Calculated properties

compound	case	theory	remark	result
Mo(110)-(2×1) with 0.5 ML of O in threefold hollow sites	Cl atom (in Cl3Hf; bonded to Hf, and to 2 Mo of the surface) of reacted HfCl4 (split into Cl3Hf (on Mo and O) and Cl (on Mo)), adsorption density 0.89 nm⁻²	PBEsol ΔSCF on r2SCAN+rVV10 geometries	not checked against measurements; other products may be lower	Cl 2p3/2 binding energy shift relative to Cl bonded to Hf in gas-phase HfCl₄ (work function of the adsorbate-free surface added) -1.94 eV
bare NiSi(010), in the setting Pnma, whose b is the shortest axis	Cl atom (in Cl3OW; bonded to W, and to Ni of the surface; one of 2 alike) of reacted WOCl4 (split into Cl3OW (on Ni and Si) and Cl (on Si)), coverage 0.89 per nm²	RPBE ΔSCF on r2SCAN+rVV10 geometries	not checked against measurements; the thin slab distorts; the surface is metastable, as it has a lower form; other products may be lower	Cl 2p3/2 binding energy shift relative to Cl bonded to W in gas-phase WOCl₄ (work function of the adsorbate-free surface added) -2.90 eV
bare Ge(100) in the p(2×2) buckled-dimer reconstruction	Cl atom (bonded to Hf, and to Ge of the surface) of intact adsorbed HfCl4, adsorption density 0.78 nm⁻²	r2SCAN ΔSCF on r2SCAN+rVV10 geometries	not checked against measurements	Cl 2p3/2 core-electron binding energy shift (ΔCEBE) relative to Cl bound to Hf in an isolated HfCl₄ molecule -2.04 eV; initial-state contribution to the chlorine 2p3/2 chemical shift from chlorine bonded to hafnium in HfCl₄ vapour 0.19 eV; final-state component ΔE_final of the Cl 2p3/2 shift from Cl bonded to Hf in HfCl₄ gas -2.23 eV
clean W(110)	Cl atom (in Cl3MoO; bonded to Mo, and to W of the surface) of the adsorbed product of the step MoOCl4 → MoOCl3* + Cl*, adsorption density 0.88 nm⁻²	RPBE ΔSCF on r2SCAN+rVV10 geometries	not checked against measurements; not fully relaxed in its magnetic state; the product may have lower forms	Cl 2p3/2 binding energy shift relative to Cl bonded to Mo in gas-phase MoOCl₄ (work function of the adsorbate-free surface added) -2.27 eV
amorphous Al₂O₃ with a surface OH density of 7.2 nm⁻²	Cl atom (bonded to Ta) of intact adsorbed TaCl5, adsorption density 0.90 nm⁻²	r2SCAN ΔSCF on r2SCAN+rVV10 geometries	not checked against measurements; one small patch, and a learned potential made the glass; the surface is metastable, as it has a lower form; a bond of the surface opens	Cl 2p3/2 CLS (ref. Cl bonded to Ta in TaCl₅ gas, heavy-neighbour distance 2.27 Å) -3.52 eV; initial-state part of the Cl 2p3/2 shift (relative to Cl bonded to Ta in gaseous TaCl5, 2.27 Å from its heavy neighbour) -2.78 eV; final-state (screening) part of the Cl 2p3/2 shift (relative to Cl bonded to Ta in gaseous TaCl5, 2.27 Å from its heavy neighbour) -0.74 eV
surface-hydroxylated m-HfO₂(1̄11) (2.3 OH_t and 2.3 OH_br per nm²)	Cl atom (in ClHHfO; bonded to Hf) of the adsorbed product of the step (O)2HfCl2* + H2O → (O)2HfCl(OH)* + HCl (earlier: HfCl4 binds at O-H and loses Cl as HCl, then the grafted group loses Cl as HCl to another O-H), adsorption density 0.76 nm⁻²	HSE06 ΔSCF on r2SCAN+rVV10 geometries	not checked against measurements; the product may have lower forms	Cl 2p3/2 core-electron binding energy shift (ΔCEBE) relative to Cl bound to Hf in an isolated HfCl₄ molecule -1.77 eV
β-Si₃N₄ (0001) with surface densities of 6.0 nm⁻² for NH₂ and 6.0 nm⁻² for NH	Cl atom (bonded to 3 F, and to N of the surface) of intact adsorbed ClF3, adsorption density 0.67 nm⁻²	HSE06 ΔSCF on r2SCAN+rVV10 geometries	not checked against measurements; at best metastable, as a reacted form is lower; less sure, as electrons probably drifted into a level that the hole pulls down	Cl 2p3/2 binding energy shift relative to Cl bonded to 3 F in gas-phase ClF₃ -5.44 eV
clean RuAl(110)	Cl atom (in Cl4Mo; bonded to Mo, and to Al of the surface) of reacted MoCl5 (split into Cl4Mo (on Al and Ru) and Cl (on Al and Ru)), adsorption density 1.00 nm⁻²	PBEsol ΔSCF on r2SCAN+rVV10 geometries	not checked against measurements; other products may be lower	Cl 2p3/2 binding energy shift relative to Cl bonded to H in gas-phase HCl (work function of the adsorbate-free surface added) -3.90 eV